DFT results

Calculations on the (10-10) facet of Th<sub>3</sub>Cu<sub>2</sub>S<sub>7</sub> in P6<sub>3</sub>, no. 173 with r²SCAN yield an ionization potential (IP) of 5.1 eV.
Calculations on SrSi<sub>4</sub>O<sub>9</sub> in Ama2, no. 40 with r²SCAN yield a total magnetic moment per atom of 0.0 μ_B/atom.
With r²SCAN, we obtain for ZnZr<sub>5</sub>Sb<sub>3</sub> in P6<sub>3</sub>/mcm, no. 193 an average vacancy-set energy of 1.74 eV.
Calculations on GaCsS<sub>2</sub>-mC64 in C2/c, no. 15 with the study of doping limits (r2SCAN, against HSE06's band edges) yield a p-type pinning energy relative to the VBM of 0.10 eV and an n-type doping limit below the CBM of 0.34 eV.
With HSE, we obtain for In<sub>2</sub>Cu<sub>2</sub>O<sub>5</sub> in Pna2<sub>1</sub>, no. 33 (remark: the magnetic order is undecided) a largest atom-resolved magnetic moment of 0.72 Bohr magnetons, a magnetic polarization J of 0.00 T and an energy by which FM order is favored over the best competing order of -1 meV per magnetic atom.
Calculations on Ta<sub>8</sub>Ir<sub>8</sub>Sr<sub>3</sub>Ba<sub>12</sub>KO<sub>48</sub> in F-43m, no. 216 with GGA-PBEsol yield a theoretical density of 9.16 g/cc, a formation energy ΔE<sub>cp</sub> relative to the most competing phases of 21 meV atom⁻¹ and an electronic density of states at the Fermi level N(E<sub>F</sub>) of 0.22 per eV per atom.
With HSE, we obtain for SnCaSr<sub>2</sub>Na<sub>2</sub>O<sub>6</sub> in Fddd, no. 70 a computed bandgap energy of 4.3 eV.
With r²SCAN, we obtain for GdNbO4 in I41/amd a weighted surface energy of the Wulff shape of 0.74 J m⁻², a Wulff area ratio A<sub>hkl</sub>/A<sub>total</sub> for the dominant form of 56 %, an equilibrium crystal shape (ECS) flatness of 1, an elongation of the equilibrium crystal habit of 1.44, a Wulff shape sphericity Ψ of 0.87 and a nanoparticle formation energy (size 5 nm) of -3.206 eV per atom.